Simulation summary

Crystal; Symmetry; System; Method; Remark; Result
interstitial F in a TiN(001)/a-Ta2O5/TiN(001) stack with an excess of 5.2 O per nm²; -; 2.0 Å from the electrode's outer plane at interface 1, 8.6×10¹³ per cm²; LAK; "one site in one model; only its sign was checked against measurements"; ΔΦe, positive for increasing effective work function 0.17 eV
O2 on P-dimer-terminated InP(100)-(2×2) with an H coverage of one per dimer; -; coverage 0.72 per nm², intact; HSE06-D3//r2SCAN+rVV10; "not checked against measurements; a bond of the surface opens"; binding energy to the surface (negative if bound) -1.14 eV
Hf atom inserted into amorphous Cu50Ta50; -; relaxed from the largest voids, mean over sites; RPBE on r2SCAN geometries; "not checked against measurements; a learned potential made the glass; some hops end in hardly any well"; E_sol at the saddle point of the easiest hop, referenced to bulk Hf 1.69 eV
aqueous cleavage of the Ge-O bond in Ge(GeH3)(OH)2-OGeH3 (cluster model of germanium's native oxide) by HF2⁻; -; 3 further explicit waters, etchant at 1 mol/L, associative path; ωB97M-V/C-PCM//B3LYP-D4; this method missed its lab check; "ΔG‡ at 25 °C (maximum rise in G from the reactants or any prior minimum) 41.9 kJ mol⁻¹; log10 of the reaction rate per bond in 1/s from the Eyring equation at 25 °C with 1 M etchant 5.5"
the reaction Ni(CH2CHCH2)(Cp)* → Ni(cyclo[CCHCHCHCH])(CH2CHCH2)* + H* on Ni-terminated δ-Ni2Si(100) (axes b < a < c) precovered with 22.9 Ni per nm²; -; 1.05 nm² cell; rev-vdW-DF2; "this method missed its lab check on clean surfaces' barriers; the program warned about an electronic state"; "transition-state energy referenced to the vapor-phase reactant -3.26 eV; ΔETS relative to the clean surface (gas-phase reference for both) -1.43 eV"
aqueous [Ce(C2F3O2)(H2O)8]²⁺; -; "tricapped trigonal prismatic, doublet, ligand bound by 1 carboxyl O; ligand, in any protonation state: trifluoroacetate"; B3LYP-D4/C-PCM with 12 explicit outer waters; -; "mean cerium–carboxyl oxygen bond length 2.588 angstrom; mean Ce–O(water) bond distance 2.616 angstrom; number of hydrogen bonds accepted from the solute by outer-shell water molecules 14; number of H-bonds accepted by the solute from the outer waters 5"
Ir(C2H4)2(acac) adsorbed on Ir(211) precovered with 2.2 Si per nm²; -; 1.82 nm² cell, acac: acetylacetonate; rev-vdW-DF2; an adsorbed state may be short-lived; "d(Ir_ads–Si_surf), shortest 2.35 angstrom; shortest bond between an Ir atom of the adsorbate and an Ir atom of the surface 2.68 angstrom; d(C_ads–Ir_surf), shortest 2.13 angstrom; d(O_ads–Ir_surf), shortest 2.06 angstrom; longest iridium-carbon bond length in the adsorbate 2.16 angstrom; longest carbon-carbon bond length in the adsorbate 1.52 angstrom"
Ga2O3 with an amorphous structure; -; "O atom (bonded to 3 Ga; 3.15 Å from the defect) (the lower in shift of 2 such) at an O vacancy holding two H (charge +2; as one H on metal and a hydroxyl; the missing O was bonded to 3 Ga; nearest metals Ga at 1.7 Å, Ga at 2.1 Å, Ga at 2.9 Å, Ga at 3.3 Å and Ga at 3.4 Å)"; r2SCAN; "not checked against measurements; a learned potential made the glass; without the cell's charged background, about 0.2 eV higher per unit of positive charge; with the core hole its sign may differ"; "ΔEB(O 1s, initial state) with respect to the pristine-film O average 0.04 eV; initial-state O 1s core-level binding energy shift relative to the same atom in the defect-free structure 0.18 eV"
amorphous In-Zn oxide (In:Zn = 5:1); -; "Zn atom (neighbours O at 1.90, 1.92 and 1.95 Å; H at 1.74 Å; nearest metal In at 2.84 Å; 1.74 Å from the defect) at interstitial H (charge -1; as H on metal; nearest metals Zn at 1.7 Å, In at 2.2 Å, In at 2.4 Å, Zn at 3.1 Å and In at 3.1 Å)"; r2SCAN ΔSCF; "not checked against measurements; a learned potential made the glass; usually not the lowest form at this charge; includes a lasting rearrangement of the glass; without the cell's charged background, about 0.2 eV higher per unit of positive charge"; zinc 2p core-level binding energy minus its mean value in the film without defects 0.03 eV
pentatitanium trisilicide; P63/mcm, hexagonal; cleavage along the (0001) plane, Mn5Si3-type structure, cut between atomic planes 1.28 Å apart, with Ti outermost on one side and Ti and Si on the other; r2SCAN; r2SCAN probably overstates the clean faces' magnetism; "unrelaxed separation energy at an opening displacement of 0.15 Å 0.105 J/m²; unrelaxed separation energy at an opening displacement of 0.3 Å 0.369 J/m²; unrelaxed separation energy at an opening displacement of 0.45 Å 0.711 J/m²; unrelaxed separation energy at an opening displacement of 0.6 Å 1.104 J/m²; unrelaxed separation energy at an opening displacement of 0.65 Å 1.239 J/m²; unrelaxed separation energy at an opening displacement of 0.8 Å 1.638 J/m²"
m-ZrO2 (-111) slab in vacuum (P21/c, 6 cation layers); -; with 2 H2O taken up on each face, doped with 2 Y for Zr and 1 O vacancy per 44 Å² cell, dopants in the second cation layer; r2SCAN+rVV10; not checked against measurements; "mean change on doping in the bond vectors of cation layer 1, counted from the face near the dopants 0.48 angstrom; mean change on doping in the bond vectors of cation layer 2, counted from the face near the dopants 0.46 angstrom; mean change on doping in the bond vectors of cation layer 3, counted from the face near the dopants 0.20 angstrom; mean change on doping in the bond vectors of cation layer 4, counted from the face near the dopants 0.11 angstrom; mean change on doping in the bond vectors of cation layer 5, counted from the face near the dopants 0.06 angstrom; mean change on doping in the bond vectors of cation layer 6, counted from the face near the dopants 0.04 angstrom"
ditungsten carbide; P-31m, trigonal; Au diffusing by the vacancy mechanism, on W's site, paired with a vacancy of W; r2SCAN; not checked against measurements; binding energy of the solute–vacancy pair (positive values mean binding) 0.71 eV
amorphous In-Zn-O with In:Zn = 1:5; -; "O atom (of a hydroxyl; neighbours Zn at 1.91 Å (which has 4 O), Zn at 1.94 Å (4 O), Zn at 2.13 Å (5 O); H at 0.994 Å; 0.99 Å from the defect) at interstitial H (charge -1; as a hydroxyl; nearest metals Zn at 2.0 Å, Zn at 2.3 Å, Zn at 2.5 Å, Zn at 2.5 Å and Zn at 2.8 Å)"; r2SCAN ΔSCF; "a learned potential made the glass; it may ionize in a larger cell; metals trap two of the electrons, and in HSE06 such forms are almost never as stable as charge +1; without the cell's charged background, about 0.2 eV higher per unit of positive charge"; oxygen 1s core-level binding energy minus its mean value in the film without defects 1.01 eV
amorphous In-Ga-O with In:Ga = 2:1; -; "O atom (neighbours In at 2.05 Å (which has 5 O), In at 2.09 Å (5 O), In at 2.19 Å (6 O); 2.8 Å from the defect) at interstitial H (charge -1; as H on metal; nearest metals Ga at 1.6 Å, In at 2.3 Å, In at 2.9 Å, In at 3.5 Å and In at 3.6 Å)"; r2SCAN ΔSCF; "not checked against measurements; a learned potential made the glass; usually not the lowest form at this charge; includes a lasting rearrangement of the glass; without the cell's charged background, about 0.2 eV higher per unit of positive charge"; oxygen 1s core-level binding energy minus its mean value in the film without defects -0.68 eV
HCOO adsorbed on Mo(321) with a precoverage of 1.2 C6H6 nm⁻²; -; 1.67 nm² cell; rev-vdW-DF2; "this method missed its lab check on clean surfaces; the clean surface's cell may differ in width"; E_ads − E_ads(clean surface), positive if weaker -0.04 eV
single sodium adatom on bare TiN(111) ending in Ti; -; -; rev-vdW-DF2; the same calculation in r2SCAN+rVV10 missed its lab check on metal adatoms; atomic adsorption energy with respect to the isolated atom (negative means binding) -2.005 eV
gaseous CoCl2(OH); -; name: dichloro(hydroxo)cobalt; G0W0@ωB97X-D3(BJ)//ωB97X-D3(BJ); not checked against measurements; "ionisation energy of occupied level 19, counted from the highest, degenerate levels grouped 16.8 eV; ionisation energy of occupied level 20, counted from the highest, degenerate levels grouped 17.6 eV; ionisation energy of occupied level 21, counted from the highest, degenerate levels grouped 18.5 eV; ionisation energy of occupied level 22, counted from the highest, degenerate levels grouped 25.0 eV; ionisation energy of occupied level 23, counted from the highest, degenerate levels grouped 25.4 eV; ionisation energy of occupied level 24, counted from the highest, degenerate levels grouped 30.8 eV"
clean β-Si3N4(0001) slab; -; "Cl atom (bonded to Si of the surface; one of 2 alike) of reacted Si2Cl6 (split into Cl4Si2 (on N and Si) and 2 × Cl (on Si)), coverage 0.67 per nm²"; HSE06 ΔSCF on r2SCAN+rVV10 geometries; "its lab check passed, but had no case like this; the surface is metastable, as it has a lower form; other products may be lower"; Cl 2p3/2 BE (vs. E_vac of the adsorbate-free surface, one-point calibration to experiment) 204.79 eV
a-In–Ga–Zn–O with cation ratio In:Ga:Zn = 1:3:2; -; "O atom (neighbours Ga at 1.82 Å (which has 4 O), Zn at 1.91 Å (4 O), Zn at 1.94 Å (4 O); 2.64 Å from the defect) at interstitial H (charge -1; as H on metal; nearest metals Zn at 1.6 Å, Ga at 1.9 Å, Ga at 2.7 Å, Zn at 2.7 Å and Zn at 3.6 Å)"; HSE06 ΔSCF on r2SCAN geometries; "not checked against measurements; a learned potential made the glass; usually not the lowest form at this charge; without the cell's charged background, about 0.2 eV higher per unit of positive charge"; oxygen 1s core-level binding energy minus its mean value in the film without defects -0.83 eV
a-In–Ga–Zn–O with cation ratio In:Ga:Zn = 3:2:1; -; "O atom (bonded to 3 In and 1 Zn; 2.95 Å from the defect) at an O vacancy holding one H (charge -1; as H on metal; the missing O was bonded to 2 In, 1 Ga and 1 Zn; nearest metals Ga at 1.6 Å, In at 2.1 Å, In at 2.2 Å, Zn at 2.9 Å and Zn at 3.0 Å)"; HSE06 on r2SCAN geometries; "such values missed their lab check; a learned potential made the glass; it may ionize in a larger cell; metals trap two of the electrons, and in HSE06 such forms are almost never as stable as charge +1"; ¹⁷O quadrupolar coupling constant C_Q 2.80 MHz
oxygen diffusion along the CSL heterointerface of Ru(0001) and Ti-terminated TiN(111); -; matched at 16:13 surface cells, rotated by 13.9°, TiN strained by 0.3% and 0.3%; PBEsol; "the same calculation in r2SCAN missed its lab check; an idealized interface"; "interstitial O migration energy along [2-1-10] 1.78 eV; interstitial O migration energy along [01-10] 1.78 eV"
m-HfO2(-111) surface with mixed hydroxylation, 2.3 bridging and 2.3 terminal OH per nm²; -; reaction O-H* + Ta(NMe2)5 → O-Ta(NMe2)4* + HNMe2 (first ligand exchange), 1.31 nm² cell; ωB97M-V//r2SCAN+rVV10; "r2SCAN+rVV10 missed its lab check on barriers; a barrierless path may exist; the path ends above the lowest product, and the step's own rise may be far lower"; overall activation energy, largest rise from any state to a later one, with desorption included 0.92 eV
adsorbate-free Ag(111) surface; -; ordered monolayer of the amine C12H27N (R-NH2 → RNH2*, R = dodecyl), 4.63 molecules per nm², 1 per cell; optB88-vdW on rev-vdW-DF2 geometries; not checked against measurements; grafting energy per molecule from the vapour onto the ungrafted surface (favourable when negative) -1.82 eV
SnSSe (S-Sn-Se from the bottom) on HfSe2 at an upper-layer sliding of 5/6 of the long cell diagonal from AbC CbA stacking; -; sites lettered from the bottom, anions in capitals, strained to a common lattice, AbC AcB is at 1/3; r2SCAN+rVV10; not checked against measurements; "ΔE vs. AbC AcB stacking 50.57 meV per unit cell; vdW gap d_vdW (atomic plane to atomic plane) 3.471 angstrom; electrostatic potential jump from the vacuum below to the vacuum above 314.0 mV"